B2GP-PLYP-D3(BJ)//ωB97X-D3(BJ) run on gas-phase dissociative electron attachment e⁻ + HfPh(OMe)3 → HfPh(OMe)2 + OCH3⁻ (remark: not checked against measurements) finished: reaction threshold energy from thermochemistry at 0 K = 3.94 eV
r2SCAN-D4//ωB97X-D3(BJ) run on GeClI⁺ formation from gas-phase GeCl2I (e⁻ + GeCl2I → GeClI⁺ + Cl + 2e⁻) (remark: not checked against measurements) finished: reaction threshold energy from thermochemistry at 0 K = 11.57 eV
ωB97M-V//ωB97X-D3(BJ) run on the gas-phase dissociative electron attachment e⁻ + GeHFCl2 → GeHFCl⁻ + Cl (remark: not checked against measurements) finished: reaction threshold energy from thermochemistry at 0 K = 1.15 eV
B2GP-PLYP-D3(BJ)//ωB97X-D3(BJ) run on gas-phase dissociative ionization e⁻ + OEt → HCHO⁺ + CH3 + 2 e⁻, parent molecule: ethoxyl radical (remark: not checked against measurements; a structure keeps a stray imaginary mode) finished: reaction threshold energy from thermochemistry at 0 K = 11.31 eV
r2SCAN-D4//ωB97X-D3(BJ) run on gas-phase dissociative electron attachment e⁻ + Rh(EtCp)(C2H4) → Rh(C2H4)⁻ + EtCp (remark: not checked against measurements) finished: reaction threshold energy from thermochemistry at 0 K = 2.63 eV
PBE0-D3(BJ)//ωB97X-D3(BJ) run on gas-phase EI fragmentation pathway B(SiH3)Cl2 + e⁻ → [BCl2]⁺ + SiH3 + 2e⁻ (remark: not checked against measurements) finished: reaction threshold energy from thermochemistry at 0 K = 10.98 eV
PBE0-D3(BJ)//ωB97X-D3(BJ) run on F⁻ formation from gaseous SnF3I by electron-induced ion-pair dissociation, leaving SnF2I⁺ (remark: not checked against measurements) finished: reaction threshold energy from thermochemistry at 0 K = 10.11 eV
B2GP-PLYP-D3(BJ)//ωB97X-D3(BJ) run on gas-phase ion-pair formation e⁻ + InH(OMe) → InH⁺ + OCH3⁻ + e⁻ (remark: not checked against measurements) finished: reaction threshold energy from thermochemistry at 0 K = 8.28 eV
ωB97M-V//ωB97X-D3(BJ) run on gas-phase dissociative ionization e⁻ + Ru(CO)3(CNMe) → Ru(CO)3⁺ + CNMe + 2 e⁻, CNMe: methyl isocyanide (remark: not checked against measurements; far from the other functionals) finished: reaction threshold energy from thermochemistry at 0 K = 9.03 eV
r2SCAN-D4//ωB97X-D3(BJ) run on the gas-phase dissociative ionization e⁻ + SiMe2F(NHSiMe3) → SiMeF(NHSiMe3) + CH3⁺ + 2 e⁻ (remark: not checked against measurements) finished: reaction threshold energy from thermochemistry at 0 K = 13.89 eV
B2GP-PLYP-D3(BJ)//ωB97X-D3(BJ) run on the gas-phase dissociative electron attachment e⁻ + Ir(thd) → Ir⁻ + thd, thd: 2,2,6,6-tetramethyl-3,5-heptanedionato (remark: not checked against measurements) finished: reaction threshold energy from thermochemistry at 0 K = 2.00 eV
PBE0-D3(BJ)//ωB97X-D3(BJ) run on the gas-phase dissociative electron attachment e⁻ + MoH3 → MoH2 + H⁻ (remark: not checked against measurements) finished: reaction threshold energy from thermochemistry at 0 K = 1.75 eV
B2GP-PLYP-D3(BJ)//ωB97X-D3(BJ) run on MoSCl⁺ formation from gas-phase MoSCl2 (e⁻ + MoSCl2 → MoSCl⁺ + Cl + 2e⁻) (remark: not checked against measurements; spin-contaminated) finished: reaction threshold energy from thermochemistry at 0 K = 12.43 eV
B2GP-PLYP-D3(BJ)//ωB97X-D3(BJ) run on gas-phase ion-pair formation e⁻ + SeH(OtBu) → Se(OtBu)⁺ + H⁻ + e⁻ (remark: not checked against measurements) finished: reaction threshold energy from thermochemistry at 0 K = 10.43 eV
PBE0-D3(BJ)//ωB97X-D3(BJ) run on the gas-phase ion-pair formation e⁻ + AlMe(vinyl) → Al(vinyl)⁺ + CH3⁻ + e⁻ (remark: not checked against measurements) finished: reaction threshold energy from thermochemistry at 0 K = 9.72 eV
PBE0-D3(BJ)//ωB97X-D3(BJ) run on gas-phase dissociative ionization e⁻ + BH2Et → BHEt⁺ + H + 2 e⁻ (remark: not checked against measurements) finished: reaction threshold energy from thermochemistry at 0 K = 11.18 eV
ωB97M-V//ωB97X-D3(BJ) run on the gas-phase dissociative ionization e⁻ + GaMe → Ga⁺ + CH3 + 2 e⁻ (remark: not checked against measurements) finished: reaction threshold energy from thermochemistry at 0 K = 8.59 eV
ωB97M-V//ωB97X-D3(BJ) run on dissociative electron capture by Si(CF3)3 in the gas phase giving Si(CF3)2 + CF3⁻ (remark: not checked against measurements) finished: reaction threshold energy from thermochemistry at 0 K = 0.40 eV
r2SCAN-D4//ωB97X-D3(BJ) run on gas-phase ion-pair formation e⁻ + TiCp(NMe2) → Ti(NMe2)⁺ + Cp⁻ + e⁻ (remark: not checked against measurements) finished: reaction threshold energy from thermochemistry at 0 K = 8.37 eV
r2SCAN-D4//ωB97X-D3(BJ) run on dissociative electron capture by ClO to give O + Cl⁻ in the gas phase (remark: not checked against measurements) finished: reaction threshold energy from thermochemistry at 0 K = -0.62 eV
PBE0-D3(BJ)//ωB97X-D3(BJ) run on gas-phase negative ion formation via e⁻ + SiF2BrI → SiF2I + Br⁻ (remark: not checked against measurements) finished: reaction threshold energy from thermochemistry at 0 K = 0.67 eV
r2SCAN-D4//ωB97X-D3(BJ) run on PO⁻ formation through loss of neutral OH in DEA to gaseous PO(OH) (remark: not checked against measurements) finished: reaction threshold energy from thermochemistry at 0 K = 3.34 eV
ωB97M-V//ωB97X-D3(BJ) run on the gas-phase dissociative electron attachment e⁻ + AlFCl2 → AlCl2 + F⁻ (remark: not checked against measurements) finished: reaction threshold energy from thermochemistry at 0 K = 3.28 eV
CCSD(T)//ωB97X-D3(BJ) run on O⁻ formation from gaseous MnO(OH)2 by electron-induced ion-pair dissociation, leaving Mn(OH)2⁺ (remark: not checked against measurements; some of this molecule's thresholds have a large triples correction; spin-contaminated) finished: reaction threshold energy from thermochemistry at 0 K = 11.09 eV
r2SCAN-D4//ωB97X-D3(BJ) run on gas-phase dissociative electron attachment e⁻ + Ga(C5Me5)Me → Ga(C5Me5) + CH3⁻ (remark: not checked against measurements) finished: reaction threshold energy from thermochemistry at 0 K = 0.49 eV
B2GP-PLYP-D3(BJ)//ωB97X-D3(BJ) run on gas-phase dissociative electron attachment e⁻ + W(NtBu) → W⁻ + NtBu (remark: not checked against measurements; spin-contaminated) finished: reaction threshold energy from thermochemistry at 0 K = 4.81 eV
B2GP-PLYP-D3(BJ)//ωB97X-D3(BJ) run on AlHCl + F⁺ + 2e⁻ channel in the electron ionization of gas-phase AlHFCl (remark: not checked against measurements) finished: reaction threshold energy from thermochemistry at 0 K = 24.05 eV
r2SCAN-D4//ωB97X-D3(BJ) run on RhO2 + O⁺ + 2e⁻ channel in the electron ionization of gas-phase RhO3 (remark: not checked against measurements; the double hybrid and the other functionals disagree) finished: reaction threshold energy from thermochemistry at 0 K = 17.42 eV
CCSD(T)//ωB97X-D3(BJ) run on AsBr + H⁺ + 2e⁻ channel in the electron ionization of gas-phase AsHBr (remark: not checked against measurements) finished: reaction threshold energy from thermochemistry at 0 K = 16.33 eV
B2GP-PLYP-D3(BJ)//ωB97X-D3(BJ) run on gas-phase dissociative ionization e⁻ + NMe → N + CH3⁺ + 2 e⁻ (remark: not checked against measurements) finished: reaction threshold energy from thermochemistry at 0 K = 12.84 eV
B2GP-PLYP-D3(BJ)//ωB97X-D3(BJ) run on dissociative electron capture by SiF3(NH2) in the gas phase giving SiF3 + NH2⁻ (remark: not checked against measurements) finished: reaction threshold energy from thermochemistry at 0 K = 4.38 eV
r2SCAN-D4//ωB97X-D3(BJ) run on gas-phase dissociative ionization e⁻ + Ga(MeCp) → Ga + MeCp⁺ + 2 e⁻ (remark: not checked against measurements; a ground state's spin is unsure) finished: reaction threshold energy from thermochemistry at 0 K = 11.31 eV